Relaxed structures from a DFT study of an O vacancy near the interface of nitrided SiO2 on the polar faces of 4H-SiC

They can include metastable forms and reference structures, such as a clean host or a free molecule. Learned potentials proposed many of the starting structures, and made any amorphous part.

A reaction's end (C83FH4N13O61Si122), relaxed in r2SCAN:
284
Lattice="11.0972 0 0 -0.4268 11.089 0 -0.4669 -0.38 26.8402" pbc="T T T"
C 8.006 0.722 0.531
C 2.048 2.071 0.716
C 3.307 7.302 0.685
C 0.225 7.961 0.668
C 10.15 2.949 0.792
C 6.356 6.533 0.752
N 5.024 1.399 0.919
C 1.241 5.075 0.869
N 8.393 8.806 0.876
N 5.423 9.587 0.859
N 2.469 10.269 0.938
N 10.563 10.989 0.893
N 7.115 3.629 0.962
N 4.213 4.303 0.973
N 9.273 5.84 0.993
Si 7.122 10.03 1.243
Si 9.747 1.151 1.304
Si 6.701 1.924 1.341
Si 5.045 7.874 1.273
Si 2.013 8.569 1.316
Si 10.065 9.306 1.284
Si 1.596 0.341 1.363
Si 3.777 2.608 1.36
Si 0.785 3.348 1.422
Si 8.799 4.154 1.418
Si 5.862 4.797 1.433
Si 2.966 5.534 1.428
Si 8.069 7.095 1.39
Si 4.157 10.78 1.356
Si -0.137 6.267 1.457
C 1.595 0.403 3.249
C 9.701 1.158 3.209
C 6.728 1.883 3.235
C 5.01 7.8 3.191
C 2.009 8.522 3.218
C 10.143 9.264 3.201
C 7.146 10.056 3.176
C 4.159 10.76 3.244
C 3.73 2.617 3.256
C 0.764 3.358 3.289
C 8.85 4.114 3.288
C 5.874 4.854 3.298
C 2.902 5.59 3.293
C -0.101 6.315 3.309
C 7.998 7.083 3.267
Si 6.716 8.326 3.849
Si 8.854 10.514 3.838
Si 6.294 0.169 3.87
Si 3.304 0.897 3.888
Si 0.317 1.631 3.881
Si 8.424 2.381 3.881
Si 5.444 3.117 3.893
Si 2.471 3.856 3.909
Si 10.565 4.589 3.914
Si 7.576 5.356 3.912
Si 4.602 6.092 3.9
Si 1.609 6.815 3.9
Si 9.707 7.566 3.896
Si 3.726 9.034 3.855
Si 0.739 9.764 3.867
C 8.851 10.515 5.747
C 6.291 0.174 5.774
C 3.305 0.909 5.783
C 0.316 1.642 5.774
C 8.428 2.387 5.776
C 5.448 3.129 5.783
C 2.464 3.87 5.793
C 10.565 4.606 5.794
C 7.574 5.362 5.793
C 4.596 6.101 5.787
C 1.604 6.828 5.79
C 9.704 7.574 5.784
C 6.71 8.32 5.759
C 3.725 9.041 5.766
C 0.742 9.771 5.767
Si 1.596 0.406 6.394
Si 9.705 1.147 6.386
Si 6.722 1.897 6.407
Si 3.743 2.637 6.405
Si 0.752 3.373 6.401
Si 8.849 4.122 6.396
Si 5.867 4.863 6.411
Si 2.892 5.602 6.407
Si -0.111 6.343 6.399
Si 7.993 7.09 6.405
Si 5.009 7.823 6.409
Si 2.023 8.551 6.415
Si 10.132 9.296 6.404
Si 7.143 10.037 6.397
Si 4.156 10.766 6.406
C 1.598 0.41 8.278
C 9.703 1.15 8.268
C 6.72 1.908 8.299
C 3.747 2.649 8.286
C 0.75 3.383 8.283
C 8.842 4.137 8.27
C 5.86 4.87 8.3
C 2.891 5.61 8.288
C -0.117 6.359 8.276
C 7.992 7.096 8.298
C 5.005 7.826 8.303
C 2.02 8.56 8.317
C 10.133 9.309 8.301
C 7.14 10.043 8.295
C 4.153 10.773 8.306
Si -0.104 -0.056 8.934
Si 8.001 0.678 8.928
Si 5.011 1.413 8.935
Si 2.048 2.126 8.884
Si 10.108 2.885 8.858
Si 7.142 3.643 8.921
Si 4.157 4.375 8.94
Si 1.176 5.144 8.883
Si 9.282 5.862 8.912
Si 6.284 6.597 8.935
Si 0.306 8.073 8.947
Si 8.425 8.823 8.933
Si 5.433 9.544 8.943
Si 3.301 7.329 8.952
Si 2.445 10.284 8.954
C 2.056 2.123 10.748
C 10.098 2.892 10.709
C 1.174 5.163 10.745
C -0.099 -0.037 10.848
C 8 0.693 10.83
C 5.005 1.422 10.834
C 7.148 3.659 10.813
C 4.155 4.384 10.849
C 9.284 5.875 10.806
C 6.284 6.604 10.832
C 8.426 8.842 10.829
C 5.427 9.541 10.848
C 3.29 7.328 10.861
C 0.292 8.081 10.859
C 2.438 10.287 10.872
Si 0.744 3.39 11.148
Si 9.718 1.204 11.444
Si 6.711 1.937 11.43
Si 8.879 4.145 11.395
Si 8 7.112 11.427
Si 1.602 0.452 11.511
Si 3.715 2.657 11.461
Si 5.872 4.881 11.469
Si 2.853 5.598 11.485
Si -0.112 6.34 11.479
Si 4.995 7.809 11.495
Si 1.997 8.555 11.495
Si 10.128 9.341 11.486
Si 7.132 10.059 11.456
Si 4.156 10.783 11.475
C 0.744 3.386 12.874
C 6.7 1.962 13.306
C 8.917 4.154 13.284
C 8.003 7.129 13.292
C 7.123 10.076 13.344
C 9.724 1.244 13.371
C 3.698 2.673 13.372
C 5.907 4.897 13.384
C 2.83 5.565 13.421
C -0.122 6.323 13.435
C 4.974 7.785 13.423
C 1.978 8.55 13.383
C 10.117 9.381 13.401
C 4.163 10.778 13.372
C 1.602 0.478 13.511
Si 8.416 2.481 13.842
Si 0.37 1.908 13.915
Si 2.221 3.802 13.889
Si -0.368 4.456 13.88
Si 7.665 5.403 13.903
Si 6.298 0.241 13.96
Si 3.351 0.95 14.016
Si 5.429 3.197 13.988
Si 9.677 7.648 13.964
Si 6.705 8.329 13.97
Si 3.693 9.047 13.953
Si 8.799 10.619 13.977
Si 4.553 6.022 14.057
Si 1.571 6.793 14.083
Si 0.724 9.802 14.092
C 0.737 3.378 15.195
F 8.436 2.667 15.43
O 7.927 5.519 15.522
H 6.72 8.325 15.452
O 3.669 1.031 15.638
O 3.482 8.982 15.579
O 8.551 10.745 15.612
N 6.356 0.509 15.688
N 5.388 3.165 15.747
O 4.529 5.72 15.697
N 9.487 7.83 15.678
N 0.736 9.469 15.844
N 1.62 6.832 15.864
Si 5.094 1.527 16.291
H 0.72 3.359 16.285
Si 2.131 8.467 16.324
Si 8.947 6.38 16.439
Si 7.842 0.367 16.577
Si 4.985 4.534 16.735
O 10.314 5.49 16.695
Si -0.63 8.815 16.715
H 8.44 1.545 17.204
Si 0.584 6.278 17.166
O 6.082 5.214 17.72
O 0.015 7.705 17.725
O 3.894 3.929 17.826
O 8.164 6.824 17.759
O 4.952 1.548 17.908
O 2.586 8.415 17.858
O 9.746 9.706 17.859
O 6.935 10.651 17.889
O 1.128 5.637 18.579
Si 6.855 6.345 18.57
Si 3.979 2.576 18.736
O 0.277 0.631 18.861
O 2.514 1.921 18.909
O 5.934 7.64 18.891
Si 9.988 10.467 19.262
Si 7.454 0.039 19.432
Si 2.394 8.782 19.41
O 2.078 10.37 19.436
Si 1.728 0.702 19.584
O 8.988 -0.234 19.845
O 7.32 1.598 19.924
O 7.438 5.704 19.922
Si 0.637 6.302 20.018
O 5.867 10.176 20.036
O 10.11 6.085 20.122
O 1.293 7.797 20.085
Si 5.401 8.617 20.07
O 4.539 2.767 20.228
O 3.8 8.544 20.157
O -0.389 9.806 20.593
Si 8.782 5.367 20.748
O 8.905 3.73 20.767
O 1.428 0.857 21.187
Si 7.861 2.54 21.166
O 1.199 5.594 21.37
O 6.027 8.093 21.463
Si 5.106 2.565 21.722
O 6.549 3.297 21.765
Si 0.213 10.67 21.852
O 5.434 1.032 22.159
O 8.545 5.964 22.229
O 7.706 10.094 22.168
O 8.517 1.609 22.322
Si 6.601 9.019 22.655
O 10.526 0.032 22.8
O 4.021 3.108 22.772
O 1.27 9.893 22.806
Si 8.937 0.172 22.941
Si 1.302 5.742 22.974
O 2.357 6.881 23.421
O 5.408 9.817 23.387
O 1.833 4.333 23.535
Si 7.728 6.439 23.526
Si 5.305 0.236 23.564
O 7.343 7.998 23.622
O 6.384 5.548 23.682
O -0.085 6.112 23.71
O 3.739 0.19 23.872
Si 3.186 3.63 24.041
Si 2.057 10.325 24.162
O 8.544 -0.036 24.517
O 4.604 7.268 24.642
O 6.123 0.943 24.795
O 4.166 4.65 24.821
Si 5.288 5.806 24.83
O 8.643 6.332 24.831
Si 3.01 7.484 24.763
O 2.598 9.018 24.915
O 2.658 2.49 25.055
Si 10.173 6.001 25.092
O 1.54 0.084 25.154
O -0.039 2.078 25.204
O 8.324 2.353 25.304
Si 7.605 0.877 25.485
O 10.12 4.418 25.468
Si 1.444 1.613 25.684
Si 9.782 2.878 25.812
O 2.552 6.686 26.111
O -0.285 7.145 26.096
O 6.126 5.859 26.204
H 0.83 4.697 26.621

A reaction's end (C83FH4N13O61Si122), relaxed in HSE06:
284
Lattice="11.0972 0 0 -0.4268 11.089 0 -0.4669 -0.38 26.8402" pbc="T T T"
C 7.989 0.695 0.555
C 2.03 2.055 0.732
C 3.286 7.289 0.712
C 0.201 7.939 0.705
C 10.128 2.936 0.823
C 6.334 6.513 0.772
C 1.211 5.054 0.889
N 8.372 8.779 0.919
N 5.404 9.559 0.899
N 10.543 10.963 0.925
N 5.005 1.369 0.954
N 7.094 3.601 1
N 4.192 4.277 1.002
N 9.244 5.817 1.04
N 2.449 10.241 0.968
Si 9.728 1.128 1.328
Si 5.024 7.848 1.313
Si 10.044 9.281 1.324
Si 7.103 10.001 1.279
Si 1.577 0.318 1.381
Si 6.682 1.894 1.372
Si 3.759 2.582 1.39
Si 0.764 3.325 1.448
Si 2.944 5.511 1.447
Si 8.043 7.07 1.431
Si 1.989 8.543 1.358
Si 4.138 10.751 1.391
Si 8.773 4.129 1.46
Si 5.841 4.771 1.461
Si -0.164 6.243 1.493
C 9.681 1.125 3.232
C 4.991 7.765 3.224
C 10.123 9.23 3.233
C 7.127 10.021 3.207
C 1.576 0.37 3.27
C 6.71 1.846 3.263
C 3.711 2.582 3.282
C 0.744 3.325 3.313
C 8.829 4.079 3.324
C 5.854 4.82 3.325
C 2.88 5.557 3.315
C -0.123 6.279 3.342
C 7.976 7.048 3.303
C 1.989 8.488 3.252
C 4.14 10.724 3.275
Si 6.275 0.131 3.898
Si 3.285 0.86 3.911
Si 0.297 1.595 3.902
Si 8.405 2.342 3.909
Si 5.426 3.08 3.917
Si 2.452 3.82 3.931
Si 10.545 4.551 3.942
Si 7.555 5.319 3.943
Si 4.581 6.054 3.925
Si 1.588 6.777 3.928
Si 9.687 7.529 3.926
Si 6.696 8.289 3.881
Si 3.707 8.996 3.885
Si 0.72 9.73 3.892
Si 8.836 10.478 3.865
C 6.274 0.126 5.798
C 3.288 0.861 5.803
C 0.297 1.595 5.793
C 8.41 2.338 5.8
C 5.431 3.081 5.804
C 2.445 3.822 5.813
C 10.546 4.556 5.819
C 7.555 5.312 5.821
C 4.578 6.051 5.811
C 1.584 6.778 5.816
C 9.685 7.525 5.811
C 6.693 8.271 5.788
C 3.708 8.991 5.789
C 0.724 9.724 5.788
C 8.834 10.468 5.769
Si 1.579 0.358 6.41
Si 9.687 1.097 6.407
Si 6.705 1.847 6.429
Si 3.725 2.588 6.422
Si 0.733 3.322 6.422
Si 8.831 4.071 6.42
Si 5.85 4.811 6.435
Si 2.873 5.551 6.428
Si -0.132 6.291 6.425
Si 7.977 7.037 6.434
Si 4.992 7.772 6.43
Si 2.005 8.501 6.434
Si 10.115 9.246 6.424
Si 7.127 9.986 6.419
Si 4.139 10.716 6.424
C 1.581 0.351 8.289
C 9.687 1.09 8.285
C 6.704 1.848 8.318
C 3.731 2.59 8.3
C 0.732 3.322 8.303
C 8.825 4.073 8.292
C 5.846 4.806 8.323
C 2.876 5.548 8.305
C -0.138 6.293 8.302
C 7.981 7.028 8.327
C 4.991 7.763 8.321
C 2.002 8.496 8.331
C 10.117 9.246 8.317
C 7.125 9.98 8.312
C 4.137 10.712 8.319
Si -0.119 -0.119 8.944
Si 7.985 0.614 8.944
Si 4.994 1.352 8.946
Si 2.033 2.064 8.895
Si 10.088 2.823 8.879
Si 7.13 3.578 8.948
Si 1.161 5.081 8.899
Si 8.41 8.757 8.949
Si 4.143 4.313 8.957
Si 9.264 5.784 8.951
Si 6.27 6.532 8.954
Si 3.286 7.265 8.964
Si 0.288 8.006 8.96
Si 5.418 9.481 8.954
Si 2.426 10.221 8.96
C 10.08 2.818 10.728
C -0.112 -0.111 10.848
C 7.986 0.617 10.839
C 4.988 1.35 10.837
C 2.043 2.053 10.756
C 7.136 3.58 10.842
C 1.163 5.091 10.759
C 6.274 6.529 10.847
C 8.413 8.76 10.842
C 4.146 4.314 10.864
C 9.267 5.771 10.859
C 3.278 7.254 10.869
C 0.275 7.998 10.867
C 5.412 9.469 10.852
C 2.418 10.212 10.869
Si 0.727 3.318 11.152
Si 6.697 1.857 11.447
Si 7.989 7.028 11.446
Si 1.588 0.38 11.507
Si 9.704 1.131 11.451
Si 3.704 2.585 11.467
Si 8.858 4.028 11.476
Si 5.865 4.807 11.486
Si 2.843 5.525 11.496
Si -0.124 6.255 11.498
Si 4.985 7.736 11.496
Si 1.981 8.478 11.489
Si 10.116 9.265 11.478
Si 7.118 9.983 11.461
Si 4.135 10.711 11.462
C 0.727 3.311 12.876
C 9.73 1.149 13.344
C 6.662 1.86 13.303
C 8 7.037 13.311
C 7.109 9.993 13.346
C 4.125 10.692 13.349
C 3.685 2.601 13.376
C 8.891 3.997 13.422
C 5.907 4.817 13.398
C 2.822 5.486 13.434
C 4.968 7.706 13.415
C 1.964 8.465 13.373
C 10.114 9.293 13.385
C 1.593 0.402 13.492
C -0.132 6.228 13.451
Si 6.238 0.142 13.937
Si 0.358 1.817 13.895
Si 2.208 3.719 13.885
Si -0.379 4.355 13.91
Si 7.666 5.309 13.941
Si 3.68 8.965 13.924
Si 8.81 10.537 13.947
Si 3.335 0.877 14.009
Si 8.372 2.268 14.038
Si 5.422 3.113 13.989
Si 9.681 7.566 13.952
Si 6.699 8.248 13.973
Si 4.553 5.947 14.053
Si 1.564 6.716 14.084
Si 0.719 9.73 14.062
C 0.746 3.276 15.189
H 6.71 8.242 15.453
O 3.489 8.933 15.547
O 3.648 0.977 15.63
O 7.967 5.45 15.558
O 8.572 10.78 15.574
N 6.301 0.42 15.666
O 4.558 5.671 15.692
N 9.519 7.778 15.665
N 5.415 3.106 15.754
N 0.741 9.427 15.807
N 1.63 6.795 15.864
Si 7.948 0.898 16.033
Si 5.071 1.466 16.287
H 0.758 3.226 16.276
Si 2.132 8.441 16.28
Si 8.982 6.349 16.434
Si 5.037 4.503 16.733
O 10.362 5.455 16.729
Si -0.614 8.79 16.692
Si 0.631 6.285 17.193
H 10.034 3.983 17.416
O 7.907 1.065 17.628
O 6.137 5.2 17.711
O 0.025 7.698 17.723
F 9.736 3.175 17.784
O 3.942 3.944 17.826
O 8.237 6.791 17.759
O 2.574 8.431 17.809
O 9.774 9.705 17.81
O 4.915 1.53 17.902
Si 6.877 6.385 18.521
O 1.161 5.682 18.619
O 5.967 7.718 18.639
Si 4.002 2.598 18.739
O 0.303 0.675 18.766
O 2.517 2.006 18.911
Si 7.616 0.499 19.113
O 6.059 10.405 19.157
Si 10.002 10.534 19.174
Si 2.479 8.885 19.339
O 2.065 10.442 19.357
Si 1.724 0.767 19.527
Si 5.563 8.925 19.646
O 8.984 -0.126 19.658
O 7.436 5.873 19.939
O 3.977 8.848 19.926
Si 0.685 6.412 20.036
O 7.37 1.787 20.057
O 10.145 6.245 20.12
O 1.448 7.867 20.087
O 4.586 2.802 20.22
O -0.428 9.894 20.547
Si 8.806 5.536 20.738
O 8.914 3.912 20.813
O 1.421 0.915 21.124
O 6.253 8.56 21.051
Si 7.894 2.735 21.271
O 1.185 5.696 21.403
Si 5.121 2.638 21.731
O 6.533 3.422 21.845
Si 0.198 10.75 21.803
O 7.69 10.422 22.113
O 5.457 1.109 22.162
O 8.582 6.098 22.227
O 8.601 1.862 22.442
Si 6.652 9.243 22.438
O 10.547 0.166 22.764
O 3.996 3.138 22.76
O 1.244 9.97 22.769
Si 8.977 0.379 22.97
Si 1.291 5.789 23.008
O 5.38 9.851 23.218
O 7.34 8.153 23.362
Si 5.303 0.255 23.526
O 1.837 4.373 23.526
Si 7.734 6.61 23.478
O 2.344 6.919 23.465
O 6.401 5.718 23.691
O 3.741 0.212 23.849
O -0.091 6.12 23.765
Si 3.188 3.678 24.037
Si 2.032 10.381 24.132
O 8.611 0.046 24.531
O 4.583 7.338 24.698
O 6.137 0.876 24.791
O 4.19 4.707 24.78
Si 5.291 5.884 24.841
O 8.64 6.572 24.797
Si 2.986 7.541 24.8
O 2.541 9.07 24.901
O 1.524 0.161 25.115
O 2.652 2.558 25.076
Si 10.116 6.061 25.112
O -0.043 2.191 25.239
O 8.277 2.371 25.369
Si 7.604 0.871 25.511
O 9.956 4.485 25.492
Si 1.434 1.671 25.691
Si 9.734 2.922 25.847
O 2.537 6.74 26.146
O 6.101 5.881 26.231
O -0.304 7.141 26.153
H 0.78 4.682 26.64

A reaction's end (C83FH4N13O61Si122), relaxed in HSE06:
284
Lattice="11.0972 0 0 -0.4268 11.089 0 -0.4669 -0.38 26.8402" pbc="T T T"
C 8.005 0.717 0.547
C 2.049 2.071 0.729
C 3.305 7.304 0.694
C 0.219 7.955 0.675
C 10.147 2.946 0.813
C 6.35 6.532 0.759
N 5.022 1.396 0.942
C 1.236 5.074 0.886
N 8.388 8.804 0.899
N 5.42 9.585 0.883
N 10.561 10.985 0.913
N 7.112 3.627 0.983
N 4.21 4.301 0.993
N 9.266 5.838 1.016
N 2.466 10.266 0.957
Si 9.745 1.147 1.321
Si 5.04 7.873 1.295
Si 2.007 8.566 1.332
Si 10.061 9.302 1.301
Si 7.118 10.026 1.264
Si 1.593 0.339 1.377
Si 6.698 1.921 1.358
Si 3.776 2.606 1.379
Si 0.783 3.346 1.438
Si 8.793 4.152 1.438
Si 2.964 5.534 1.442
Si 8.062 7.093 1.408
Si 4.154 10.777 1.378
Si 5.858 4.796 1.45
Si -0.144 6.265 1.475
C 9.697 1.155 3.222
C 6.725 1.881 3.248
C 5.005 7.798 3.206
C 2.004 8.52 3.23
C 10.139 9.261 3.213
C 7.142 10.054 3.19
C 1.591 0.401 3.261
C 3.726 2.615 3.27
C 0.76 3.356 3.302
C 8.846 4.111 3.304
C 5.87 4.852 3.312
C 2.897 5.589 3.306
C -0.107 6.312 3.324
C 7.991 7.081 3.281
C 4.155 10.758 3.26
Si 8.851 10.51 3.849
Si 6.29 0.166 3.882
Si 3.299 0.894 3.899
Si 0.312 1.629 3.891
Si 8.42 2.377 3.893
Si 5.44 3.114 3.903
Si 2.467 3.855 3.919
Si 10.561 4.586 3.925
Si 7.571 5.354 3.923
Si 4.597 6.09 3.911
Si 1.604 6.813 3.911
Si 9.701 7.564 3.906
Si 6.711 8.324 3.861
Si 3.72 9.031 3.867
Si 0.734 9.762 3.877
C 6.286 0.171 5.781
C 3.3 0.906 5.79
C 0.311 1.639 5.78
C 8.423 2.384 5.783
C 5.443 3.126 5.789
C 2.458 3.868 5.799
C 10.56 4.603 5.801
C 7.568 5.359 5.801
C 4.591 6.098 5.794
C 1.599 6.825 5.798
C 9.697 7.572 5.79
C 6.704 8.317 5.767
C 3.72 9.037 5.773
C 0.737 9.768 5.773
C 8.846 10.512 5.753
Si 1.591 0.403 6.397
Si 9.7 1.143 6.389
Si 6.717 1.894 6.412
Si 3.738 2.635 6.408
Si 0.746 3.369 6.404
Si 8.844 4.119 6.399
Si 5.862 4.859 6.415
Si 2.886 5.599 6.411
Si -0.117 6.34 6.403
Si 7.987 7.087 6.41
Si 5.004 7.82 6.414
Si 2.017 8.548 6.42
Si 10.127 9.293 6.408
Si 7.138 10.033 6.402
Si 4.151 10.763 6.409
C 1.592 0.406 8.277
C 9.697 1.145 8.267
C 6.713 1.905 8.299
C 3.74 2.646 8.284
C 0.744 3.379 8.284
C 8.836 4.134 8.269
C 5.854 4.867 8.3
C 2.886 5.606 8.288
C -0.123 6.355 8.276
C 7.986 7.092 8.3
C 4.999 7.822 8.305
C 2.014 8.555 8.318
C 10.127 9.305 8.301
C 7.134 10.039 8.296
C 4.147 10.768 8.306
Si -0.11 -0.06 8.932
Si 7.994 0.674 8.925
Si 5.002 1.409 8.929
Si 2.042 2.121 8.879
Si 10.1 2.881 8.853
Si 7.137 3.64 8.919
Si 4.151 4.371 8.938
Si 1.17 5.142 8.879
Si 9.276 5.857 8.912
Si 6.278 6.593 8.934
Si 0.299 8.068 8.945
Si 8.419 8.819 8.931
Si 5.427 9.54 8.941
Si 3.295 7.324 8.95
Si 2.438 10.28 8.952
C 2.049 2.117 10.739
C 10.088 2.887 10.699
C 1.168 5.161 10.739
C -0.105 -0.042 10.84
C 7.993 0.689 10.821
C 4.993 1.416 10.821
C 7.141 3.656 10.807
C 4.149 4.38 10.845
C 9.278 5.868 10.803
C 6.278 6.6 10.828
C 8.42 8.837 10.824
C 5.42 9.536 10.842
C 3.283 7.323 10.857
C 0.285 8.074 10.854
C 2.43 10.281 10.865
Si 0.735 3.386 11.128
Si 9.711 1.201 11.434
Si 6.699 1.932 11.412
Si 3.707 2.653 11.45
Si 8.872 4.135 11.395
Si 7.995 7.105 11.419
Si 7.125 10.056 11.445
Si 1.595 0.447 11.502
Si 5.868 4.877 11.461
Si 2.846 5.593 11.478
Si -0.118 6.334 11.473
Si 4.989 7.804 11.488
Si 1.989 8.549 11.484
Si 10.121 9.336 11.475
Si 4.148 10.779 11.461
C 0.734 3.382 12.852
C 9.723 1.236 13.346
C 6.675 1.955 13.271
C 8.911 4.144 13.279
C 7.998 7.124 13.284
C 7.116 10.074 13.332
C 3.686 2.672 13.359
C 5.904 4.893 13.374
C 2.822 5.558 13.413
C -0.129 6.315 13.426
C 4.967 7.778 13.412
C 1.97 8.542 13.371
C 10.11 9.376 13.388
C 4.154 10.772 13.357
C 1.595 0.473 13.495
Si 6.286 0.245 13.927
Si 0.358 1.901 13.887
Si 8.393 2.462 13.864
Si 2.206 3.795 13.868
Si -0.379 4.447 13.862
Si 7.666 5.394 13.891
Si 3.685 9.041 13.935
Si 8.798 10.622 13.948
Si 3.344 0.948 13.997
Si 5.42 3.192 13.967
Si 4.548 6.014 14.045
Si 9.674 7.641 13.95
Si 6.699 8.325 13.954
Si 1.564 6.787 14.072
Si 0.719 9.796 14.074
C 0.722 3.366 15.165
H 8.355 2.577 15.316
H 6.717 8.324 15.435
O 7.948 5.498 15.508
O 3.672 1.031 15.616
O 3.474 8.98 15.559
O 8.553 10.777 15.586
N 6.356 0.532 15.658
N 5.391 3.168 15.729
O 4.525 5.712 15.684
N 9.488 7.825 15.665
N 0.73 9.463 15.82
N 1.619 6.832 15.852
Si 5.085 1.539 16.27
H 0.704 3.341 16.253
Si 2.122 8.468 16.299
Si 8.96 6.37 16.422
Si 7.838 0.4 16.504
Si 4.99 4.533 16.723
O 10.327 5.487 16.68
Si -0.626 8.809 16.698
F 8.479 1.736 17.096
Si 0.588 6.28 17.157
O 6.087 5.217 17.703
O 8.176 6.809 17.739
O 0.016 7.704 17.71
O 3.912 3.926 17.823
O 2.573 8.442 17.832
O 9.767 9.71 17.843
O 4.948 1.548 17.885
O 7.004 10.771 17.863
O 1.127 5.645 18.573
Si 6.87 6.337 18.555
Si 3.992 2.573 18.732
O 0.296 0.629 18.847
O 2.527 1.926 18.916
O 5.961 7.639 18.874
Si 10.011 10.467 19.247
Si 7.494 0.07 19.425
Si 2.407 8.793 19.388
O 2.094 10.38 19.442
Si 1.738 0.706 19.583
O 9.013 -0.249 19.841
O 7.456 5.701 19.905
O 7.356 1.607 19.952
Si 0.646 6.314 20.012
Si 5.423 8.632 20.033
O 5.898 10.182 19.962
O 10.121 6.096 20.125
O 1.316 7.803 20.066
O 3.824 8.556 20.108
O 4.562 2.751 20.222
O -0.366 9.811 20.58
Si 8.793 5.38 20.747
O 8.916 3.748 20.789
O 1.422 0.867 21.179
Si 7.879 2.557 21.189
O 1.199 5.622 21.375
O 6.033 8.131 21.439
Si 5.116 2.561 21.722
O 6.554 3.296 21.773
Si 0.216 10.678 21.844
O 5.44 1.033 22.174
O 8.543 5.986 22.221
O 7.681 10.14 22.168
O 8.541 1.637 22.348
Si 6.599 9.041 22.642
O 10.522 0.024 22.787
O 4.027 3.103 22.766
O 1.274 9.918 22.809
Si 8.94 0.19 22.951
Si 1.305 5.746 22.979
O 2.346 6.886 23.441
O 5.402 9.817 23.386
O 1.85 4.334 23.51
Si 7.737 6.462 23.521
Si 5.31 0.235 23.576
O 7.354 8.019 23.593
O 6.396 5.573 23.699
O -0.077 6.092 23.734
O 3.748 0.192 23.888
Si 3.194 3.633 24.031
Si 2.057 10.339 24.168
O 8.557 -0.028 24.525
O 4.597 7.272 24.638
O 6.135 0.928 24.806
O 4.176 4.654 24.806
Si 5.288 5.818 24.836
O 8.655 6.367 24.823
Si 3.006 7.493 24.774
O 2.586 9.025 24.914
O 2.655 2.508 25.057
Si 10.171 6.004 25.108
O 1.545 0.103 25.158
O -0.033 2.101 25.226
O 8.327 2.346 25.329
Si 7.613 0.87 25.501
O 10.091 4.427 25.496
Si 1.449 1.628 25.695
Si 9.779 2.882 25.835
O 2.569 6.706 26.132
O -0.29 7.138 26.122
O 6.101 5.874 26.222
H 0.817 4.695 26.639
